SrCaAu2As2 in Imm2
functional: optPBE-vdW
remark: doubtful: the cell and its end members may not have kept one structure
alloy formation enthalpy from the P63/mmc parent compounds SrAuAs and CaAuAs: 8.264 meV atom⁻¹